crystal & space group & system & functional & unit cell dimension a [Å] & lattice parameter c [Å] & avg. dopant–NN distance (4 neighbors) [Å] & relative change in volume per atom [%] \\
\hline
HgTe2Zn & P3m1, #156 & Sb atom occupying a Te lattice site (next to 1 Hg and 3 Zn), 1 in 18 & PBEsol & 4.414 & 7.347 & 2.614 & -0.695 \\